Crystal, System, Theory, Remark, Result
"loss of one H atom from adsorbed C2H4 to the Ir(111) surface, leaving CH2CH* and H*, at a CH3C precoverage of 3.9 per nm²", 1.03 nm² surface supercell, harmonic transition-state theory on rev-vdW-DF2, this method missed its lab check on clean surfaces' barriers, "base-10 logarithm of the forward reaction rate constant in s⁻¹ at 200 °C 8.8; base-10 logarithm of the forward reaction rate constant in s⁻¹ at 300 °C 9.5; base-10 logarithm of the forward reaction rate constant in s⁻¹ at 400 °C 10.0; 300 °C reverse rate constant per site at unit coverages, log10(k/s⁻¹) 7.6"
the reaction CH3CH2OH* + Br* → CH3CH2O* + HBr* on Mo(110), -, harmonic transition-state theory on rev-vdW-DF2, this method missed its lab check on barriers, "base-10 logarithm of the per-site forward rate constant in s⁻¹ at 200 °C and unit coverages 0.4; base-10 logarithm of the per-site forward rate constant in s⁻¹ at 300 °C and unit coverages 2.6; base-10 logarithm of the per-site forward rate constant in s⁻¹ at 400 °C and unit coverages 4.1; 300 °C reverse rate constant per site at unit coverages, log10(k/s⁻¹) 9.5"
H-elimination step cyclo[CCCH2CH2CHCHCH2CH]* → cyclo[CCCH2CH2CCHCH2CH]* + H* on an Ru(0001) slab, -, harmonic transition-state theory on r2SCAN+rVV10//rev-vdW-DF2, the same calculation in rev-vdW-DF2 missed its lab check on barriers, "base-10 logarithm of the forward reaction rate constant in s⁻¹ at 200 °C 10.8; base-10 logarithm of the forward reaction rate constant in s⁻¹ at 300 °C 11.3; base-10 logarithm of the forward reaction rate constant in s⁻¹ at 400 °C 11.6; 300 °C reverse rate constant per site at unit coverages, log10(k/s⁻¹) 8.7"
reaction RhCp(CO)2* + O* → Rh(cyclo[CCHCHCHCH])(CO)2* + OH* on Rh(111) precovered with 5.1 O per nm², 1.57 nm² surface supercell, harmonic transition-state theory on optB88-vdW//rev-vdW-DF2, "the same calculation in rev-vdW-DF2 missed its lab check on clean surfaces' barriers; may be too fast, as any rise to the separated fragments isn't counted", base-10 logarithm of the per-site forward rate constant in s⁻¹ at 200 °C and unit coverages -4.8; base-10 logarithm of the per-site forward rate constant in s⁻¹ at 300 °C and unit coverages -1.7; base-10 logarithm of the per-site forward rate constant in s⁻¹ at 400 °C and unit coverages 0.5